zinc-blende aluminum nitride, (110) slab, 7.7 Å thick layer | r2SCAN meta-GGA | computed bandgap 2.84 eV [experiment: bulk AlN (zinc blende, F-43m): band gap = 5.34 eV (indirect)]
Si2CGe (P3m1, no. 156), (11-20) slab, 8.6 Å thick layer | r2SCAN meta-GGA | computed bandgap 0.27 eV
tantalum(V) oxide (Cmmm, no. 65), (010) slab, 13.1 Å thick layer | DFT (PBE) | computed bandgap 1.00 eV [experiment: bulk Ta2O5 (phase not stated): band gap = 4.0 eV (approximate)]
Cs4As3Cl3 (Cm, no. 8) | DFT (PBEsol) | computed bandgap 0.46 eV
Zn2PBr (R3m, no. 160), two-dimensional (2D) nanosheet, 3-layer | revPBE+D3(BJ) (remark: doubtful: so small a gap may close between the k-points) | computed bandgap 0.02 eV
Ru-Cu-Al compound Ru2CuAl6 (C2/m, no. 12), (100) slab, 12.5 Å thick layer | WC | computed bandgap 0.00 eV
ordered InSe0.5S0.5 (R3m, no. 160) | revPBE+D3 | computed bandgap 0.56 eV
aluminum arsenide, (110) slab, 8.1 Å thick layer | HSE06 hybrid DFT | computed bandgap 1.87 eV [experiment: bulk AlAs (F-43m): band gap = 2.2 eV (298 K)]
SrN2 (I4/mmm), (100) surface, 13.5 Å film | DFT (PBE) | computed bandgap 0.00 eV
ordered BiSbSe1.5Te1.5 (C2/m, no. 12), two-dimensional (2D) nanosheet, 1-layer slab | HSE06 hybrid DFT | computed bandgap 1.07 eV
ordered ZnS0.2Se0.6Te0.2 (Imm2, no. 44), (010) slab, 6.0 Å thick layer | DFT (PBEsol) | computed bandgap 1.50 eV
GeSiN2O (P2_1, no. 4), (001) slab, 14.4 Å thick layer | DFT-LDA | computed bandgap 2.81 eV
ZrSnS2Se2 (Pm), sheet, 1 layer | optB86b-vdW | computed bandgap 0.00 eV
thortveitite-type In2Ge2O7 (C2/m), (110) surface, 10.6 Å film | HSE06 hybrid DFT | computed bandgap 3.16 eV [experiment: bulk In2Ge2O7 (C2/m): band gap = 4.43 eV]
palladium platinum sulfide PdPtS2, (100)-oriented film, t_film ≈ 9 Å, surface ∥ parent {101}_tet, Se replacing the outermost S | DFT (PBE) (remark: doubtful: the gap is so narrow that the bands may be crossed or inverted) | computed bandgap 0.10 eV
AgGaTe2 (I-42d), (110) surface, 6.7 Å film | HSE06 hybrid DFT | computed bandgap 1.46 eV [experiment: bulk AgGaTe2 (chalcopyrite, I-42d): band gap = 1.32 eV (300 K)]